Compound & System & Theory & Remark & Log10 of the rate of crossing the barrier in s⁻¹ (from the gas at 1 Torr, per free site, 100 °C) & Log10 of the rate of crossing the barrier in s⁻¹ (from the gas at 1 Torr, per free site, 200 °C) & Log10 of the rate of crossing the barrier in s⁻¹ (from the gas at 1 Torr, per free site, 300 °C) & Log10 of the rate of crossing the barrier in s⁻¹ (from the gas at 1 Torr, per free site, 400 °C) & Log10 of the rate constant of crossing the barrier in s⁻¹ (from the adsorbed state, 100 °C) & Log10 of the rate constant of crossing the barrier in s⁻¹ (from the adsorbed state, 200 °C) \\
\hline
hydroxylated α-cristobalite SiO$_2$(101) with 4.9 single silanols per nm² & reaction O-MoCl4* + H2O2 → O-MoCl3(OOH)* + HCl (co-reactant's ligand exchange; following O-H* + MoCl5 → O-MoCl4* + HCl; the grafted Mo is bonded to one O of the surface), cell cross-section 1.63 nm² parallel to the surface & transition-state theory on HSE06-D3(BJ)//r2SCAN+rVV10 with a ωB97M-V cluster correction & r2SCAN+rVV10 missed its lab check on barriers; a lower path may exist; the products lie above the transition state; the saddle may be that of another motion & 1.8 & 1.8 & 1.7 & 1.8 & 2.0 & 4.6 \\